crystal & symmetry & case & theory & result \\
\hline
MnFe$_{2}$Ni$_{3}$ & Pmma, no. 51 & under uniaxial strain of +1.5% in the [001] direction & DFT-PBE & maximum distance from Mn to its first-shell neighbors 2.545 Å; average transverse strain -0.581 % \\
GaAlAsSb & Pmm2, no. 25 & under uniaxial strain of -0.75% in the [100] direction & DFT-PBEsol & lattice parameter a 4.183 Å; b 4.153 Å; lattice parameter c 5.917 Å; volumetric mass density 4.740 g cm⁻³; mean distance to the closest neighbouring atom 2.521 Å; smallest first-neighbour distance of antimony 2.609 Å \\